Within SCAN, TiTaO4 in #31 (keeping the TiVO4 lattice) is found to have a largest local magnetic moment (spin contribution) of 0.338 μ_B.
O3-NaVS2 in R-3m was studied in DFT (r2SCAN), where its magnetic moment per atom equals 0.50 μ_B/atom.
Within DFT-LDA, CuGaO2 in R3m is found to have an E_form of -1.32 eV per atom.
RbNaH2O2 in #6 was studied in SevenNet-0 (machine-learned potential) (remark: without LO-TO splitting), where its top zone-centre optical mode equals 3774 1/cm.
Te4Se5 in #1 (P1 ordering, 22% unlike pairs) was studied in DFT (PBEsol), where its volumetric mass density equals 6.057 g/cm^3, its average nearest-neighbor distance equals 2.606 Å, its a-axis lattice constant equals 6.880 Å, its lattice parameter b equals 6.882 Å and its c equals 6.883 Å.
Ba3HfZr2O9 in #65 was studied in DFT (PBEsol), where its V/N equals 14.6 Å^3/atom.
Within HSE06@PBE, GeSnSi2O8 in P3 is found to have a computed electronic band gap of 4.58 eV.
AuGaBi2 in #156 was studied in SCAN, where its DOS within ~0.2 eV of EF equals 0.482 states/eV per atom.
Within DFT-LDA, InAlN2 in Pna21 (+2% uniaxial strain along [010]) is found to have a conduction-band effective mass of 0.21 m_e.
Within PET-MAD-S 1.6 (machine-learned potential), HfZrW2Mo2 in Imm2 (+0.75% biaxial strain in the (001) plane) is found to have a V/N of 18.3 Å^3/atom.
AlGaN2 in R-3m was studied in DFT (PBE), where its GH equals 163.2 GPa, its polycrystalline Young's modulus (Hill) equals 396.2 GPa, its elastic constant C11 equals 513.9 GPa, its elastic constant C12 equals 114.0 GPa and its elastic constant C13 equals 65.99 GPa.
Within optB88-vdW, rocksalt HfN in #225 ((001) in-plane biaxial strain of +1.2%) is found to have a lowest ω_opt(Γ) (< 0 if imaginary) of 460.3 1/cm.
Hf2Mo2C3N in #160 was studied in LAK, where its DOS within ~0.2 eV of EF equals 0.308 states/eV per atom.
Experimentally, CoTi (Pm-3m) has a band gap of 0 eV (a metal, no gap). Within DFT (PBE), CoTi in #164 is found to have a computed electronic band gap of 0.00 eV.
FePd2Ni3 in P4mm was studied in DFT-LDA, where its magnetic moment per atom equals 0.86 μ_B/atom.
Within AM05, VTaO4 in #65 (under 20 GPa) is found to have a magnetic moment per atom of 0.31 μ_B/atom.
BiCoO3 in #161 ((0001) in-plane biaxial strain of +1%) was studied in DFT-LDA, where its V/N equals 10.8 Å^3/atom.
Within r2SCAN+rVV10, CuSe in #129 is found to have a DOS within ~0.2 eV of EF of 0.673 states/eV per atom and a Fermi-surface average of vF of 4.541 10⁵ m/s.
Within PET-MAD-S 1.6 (machine-learned potential), Li9Ge4 in #194 is found to have a lowest ω_opt(Γ) (< 0 if imaginary) of 35.64 1/cm.
Within PET-OMat-S (machine-learned potential), Ge2SSe in R-3m is found to have a GH of 33.91 GPa, a polycrystalline Young's modulus (Hill) of 85.03 GPa, an elastic constant C11 of 102.0 GPa, an elastic constant C12 of 28.87 GPa, an elastic constant C13 of 43.26 GPa and an elastic constant C33 of 82.94 GPa.
Within MACE-MPA-0+D3(BJ) (machine-learned potential), Sn2GeSe6 in #162 is found to have a V/N of 24.4 Å^3/atom.
Within DFT (PBEsol), ordered Sc0.8In0.2N in #12 (+1.6% [001] uniaxial strain) is found to have a total energy per atom referenced to zero strain of 3.245 meV per atom and a uniaxial stress (tension positive) of 5.891 GPa.
ordered Sn0.5Ge0.5 in #160 was studied in PBE+D3(BJ), where its E_form equals 0.09 eV per atom.
Within DFT (PBE), Y2Mn2AlB2 in C2/c is found to have a V/N of 14.7 Å^3/atom.
Within PET-OMat-S (machine-learned potential), CsCl-type MgAu ((111) in-plane biaxial strain of -3%) (remark: without LO-TO splitting) is found to have a top zone-centre optical mode of 223 1/cm.
Within PBE0@PBE, MgCdSSe in P3m1 is found to have a computed electronic band gap of 3.37 eV.
RuSe2 in #58 (keeping the FeSe2 lattice) was studied in PET-MAD-S 1.6 (machine-learned potential) (remark: without LO-TO splitting), where its top zone-centre optical mode equals 338 1/cm.
NbW2 in #139 was studied in PET-MAD-S 1.6 (machine-learned potential) (remark: without LO-TO splitting), where its top zone-centre optical mode equals 229 1/cm.
Within MACE-MPA-0 (machine-learned potential), Li2TaOsO6 in #146 is found to have an elastic constant C44 of 89.55 GPa.
HfWO5 in Pm (+0.75% uniaxial strain along [100]) was studied in DFT (PBE), where its a-axis lattice constant equals 3.943 Å, its lattice parameter b equals 3.823 Å, its c equals 6.636 Å, its volumetric mass density equals 7.447 g/cm^3, its average nearest-neighbor distance equals 1.904 Å and its shortest Hf–X distance (X in the first shell) equals 1.972 Å.
Within MS2, ordered Si2.5Ge0.5N4 in #6 ((001) in-plane biaxial strain of +4.5%) is found to have a computed minimum direct band gap of 3.834 eV.
Within GLLB-SC, ordered Sn1.5Ge1.5N4 in #5 (+0.5% [100] uniaxial strain) is found to have a conduction-band effective mass of 0.16 m_e.